Within DFT-HSE06, the (111) facet of WIr3 [Pm-3m] (thickness t = 8.9 Å) is found to have a theoretical VBM–CBM gap of 0.00 eV.
Within v2-sregTM, the (110) surface of Ta2WMo [P4mm] (4.5 Å film) is found to have a theoretical VBM–CBM gap of 0.00 eV.
Within SCAN, Ba4HfZrO8 [Cmmm] is found to have a theoretical VBM–CBM gap of 3.78 eV.
A (001) surface slab of TiSe2 (~8 Å thick, outermost Se replaced by S) was studied in DFT-HSE06, where its theoretical VBM–CBM gap equals 0.58 eV.
Within DFT-PBEsol, Ta4FeCo [I422] is found to have a theoretical VBM–CBM gap of 0.00 eV.
The (11-20) facet of PtNi2Si3 [R3m] (thickness t = 7.4 Å) was studied in HSE12, where its theoretical VBM–CBM gap equals 0.00 eV.
The (100) facet of SrAgGe3 [I4mm] (thickness t = 9.1 Å) was studied in PBEsol+D3(BJ), where its theoretical VBM–CBM gap equals 0.00 eV.
Within BEEF-vdW, the (001) facet of BaHfSe3 [Cmcm] (thickness t = 10.4 Å) is found to have a theoretical VBM–CBM gap of 1.30 eV.
A two-dimensional (2D) nanosheet of PtPdTe3S [P3m1] (2-layer) was studied in HSE06+D3(BJ), where its theoretical VBM–CBM gap equals 0.00 eV.
The (100) surface of BaCaZnP2 [Cmc21] (8.3 Å film) was studied in optB88-vdW, where its theoretical VBM–CBM gap equals 0.81 eV.
Within DFT-HSE06, the (11-20) facet of BaHfAs2 [P63/mmc] (thickness t = 10.0 Å) (remark: doubtful) is found to have a theoretical VBM–CBM gap of 0.24 eV.
Within DFT-HSE06, the (100) surface of Cd4AsSe2I [I-42m] (6.2 Å film) is found to have a theoretical VBM–CBM gap of 2.41 eV.
The (010) facet of CrIrNi [P21/m] (thickness t = 4.2 Å) was studied in DFT-r2SCAN, where its theoretical VBM–CBM gap equals 0.00 eV.
Zn3Al3Ga2 [R-3m] was studied in BEEF-vdW, where its theoretical VBM–CBM gap equals 0.00 eV.
Within vdW-DF, Ca5Mg3C16 [Fmmm] is found to have a theoretical VBM–CBM gap of 2.16 eV.
Within DFT-r2SCAN, the (010) facet of In2Ga2BAs5 [Cm] (thickness t = 7.9 Å) is found to have a theoretical VBM–CBM gap of 1.07 eV.
TaNbMo2As8 [Pm] was studied in DFT-HSE06, where its theoretical VBM–CBM gap equals 0.00 eV.
Within DFT-HSE06, HfTiIr2Ni4Ge4 [I4mm] is found to have a theoretical VBM–CBM gap of 0.00 eV.
Within HISS, the (10-10) surface of Mn3Cu4Ge2 [P-62m] (6.0 Å film) is found to have a theoretical VBM–CBM gap of 0.00 eV.
The (010) facet of Cs2WO2F4 [C2/m] (thickness t = 9.2 Å) was studied in DFT-HSE06, where its theoretical VBM–CBM gap equals 4.08 eV.
Ti3Se2 [I4/mmm] was studied in DFT-r2SCAN, where its theoretical VBM–CBM gap equals 0.00 eV.
Within DFT-r2SCAN, Bi2SiO5 [Cmc21] is found to have a theoretical VBM–CBM gap of 3.27 eV.
Within DFT-HSE06, the (110) facet of AgCuAu2Sn2 [Cmme] (thickness t = 10.6 Å) is found to have a theoretical VBM–CBM gap of 0.00 eV.
Measurements on PtCu3 (disordered fcc (A1), Fm-3m) find a band gap of 0 eV (metallic, no gap). Within GAM, PtCu3 [I4/mmm] is found to have a theoretical VBM–CBM gap of 0.00 eV.